r2SCAN predicts that an H atom (of a hydroxyl; nearest O at 0.990 and 1.65 Å; its O has In at 2.10 Å (which has 5 O), In at 2.10 Å (6 O)) at interstitial H (charge +1; as a hydroxyl; nearest metals Ga at 2.5 Å, In at 2.7 Å, In at 2.7 Å, In at 2.8 Å and Zn at 3.1 Å) in underdense amorphous InGaZnO4 of density 5.53 g/cm³ (remark: such values missed their lab check, which had only other elements; a learned potential made the glass) has a C_Q(²H) of 0.212 MHz and a quadrupolar asymmetry parameter ηQ of 0.04.